DFT results

With r2SCAN-D4//ωB97X-D3(BJ), we obtain for the polar dissociation of an isolated SiCl₂(C₂H₄) molecule to SiCl₂⁻ and C₂H₄⁺ by electron impact (remark: not checked against measurements) a thermochemical threshold energy at 0 K of 9.99 eV.
With PBE0-D3(BJ)//ωB97X-D3(BJ), we obtain for the gas-phase dissociative electron attachment e⁻ + RuMeCl3 → RuMeCl2 + Cl⁻ (remark: not checked against measurements; a ground state's spin is unsure) a thermochemical threshold energy at 0 K of -1.00 eV.
Calculations on the gas-phase dissociative electron attachment e⁻ + NEtMe2 → (CH3)2NCHCH3 + H⁻ (parent molecule: ethyldimethylamine) with B2GP-PLYP-D3(BJ)//ωB97X-D3(BJ) (remark: not checked against measurements) yield a thermochemical threshold energy at 0 K of 3.27 eV.
With PBE0-D3(BJ)//ωB97X-D3(BJ), we obtain for the gas-phase dissociative electron attachment e⁻ + Hdmap → CH3CH(CH2)OH⁻ + NMe2 (parent molecule: 1-dimethylamino-2-propanol) (remark: not checked against measurements) a thermochemical threshold energy at 0 K of 2.79 eV.
With PBE0-D3(BJ)//ωB97X-D3(BJ), we obtain for the gas-phase ion-pair formation e⁻ + SnH3(NMe2) → SnH2(NMe2)⁺ + H⁻ + e⁻ (remark: not checked against measurements) a thermochemical threshold energy at 0 K of 8.92 eV.
Calculations on the gas-phase dissociative electron attachment e⁻ + CoCl2(NH3) → CoCl(NH3)⁻ + Cl with B2GP-PLYP-D3(BJ)//ωB97X-D3(BJ) (remark: not checked against measurements; a ground state's spin is unsure) yield a thermochemical threshold energy at 0 K of 3.14 eV.
Calculations on the gas-phase dissociative electron attachment e⁻ + PH2(tBu) → PH(tBu)⁻ + H with PBE0-D3(BJ)//ωB97X-D3(BJ) (remark: not checked against measurements) yield a thermochemical threshold energy at 0 K of 2.35 eV.
With ωB97M-V//ωB97X-D3(BJ), we obtain for the gas-phase dissociative ionization e⁻ + 2-C5F8 → CF3CFCCCF3⁺ + F + 2 e⁻ (parent molecule: octafluoro-2-pentyne) a thermochemical threshold energy at 0 K of 13.70 eV.
Calculations on the gas-phase ion-pair formation e⁻ + Mg(NEtMe)(OH) → Mg(OH)⁻ + NEtMe⁺ (rearranged) + e⁻ with B2GP-PLYP-D3(BJ)//ωB97X-D3(BJ) (remark: not checked against measurements) yield a thermochemical threshold energy at 0 K of 7.02 eV.
Calculations on the NbF₃⁺ + F + 2e⁻ channel in electron ionization of gaseous NbF₄ with ωB97M-V//ωB97X-D3(BJ) (remark: not checked against measurements) yield a thermochemical threshold energy at 0 K of 14.02 eV.
With ωB97M-V//ωB97X-D3(BJ), we obtain for the gas-phase dissociative ionization e⁻ + ZnCl(dmp) → ZnCl⁺ + dmp + 2 e⁻ (dmp: 3-dimethylaminopropyl) (remark: not checked against measurements) a thermochemical threshold energy at 0 K of 12.47 eV.
Calculations on the gas-phase dissociative electron attachment e⁻ + CH3CF=CH2 → CH3CCH2 + F⁻ (parent molecule: 2-fluoropropene) with ωB97M-V//ωB97X-D3(BJ) (remark: not checked against measurements) yield a thermochemical threshold energy at 0 K of 2.04 eV.
Calculations on the gas-phase dissociative electron attachment e⁻ + MeCpH → C6H7⁻ (SMILES [CH2]C1=CC=CC1) + H (parent molecule: 1-methylcyclopentadiene) with ωB97M-V//ωB97X-D3(BJ) (remark: not checked against measurements) yield a thermochemical threshold energy at 0 K of 2.93 eV.
With PBE0-D3(BJ)//ωB97X-D3(BJ), we obtain for dissociative electron attachment to gas-phase WF₆ yielding F⁻ and WF₅ (remark: not checked against measurements) a thermochemical threshold energy at 0 K of 1.73 eV.
Calculations on the gas-phase electron-impact dissociative ionization InBr₂I + e⁻ → I⁺ + InBr₂ + 2e⁻ with CCSD(T)//ωB97X-D3(BJ) (remark: not checked against measurements) yield a thermochemical threshold energy at 0 K of 12.82 eV.
With CCSD(T)//ωB97X-D3(BJ), we obtain for the gas-phase dissociative electron attachment e⁻ + CClI3 → CClI2 + I⁻ (remark: not checked against measurements) a thermochemical threshold energy at 0 K of -1.36 eV.